DFT results

- Ag3NSeO3 (R3c): HSE06 theoretical E_gap 2.04 eV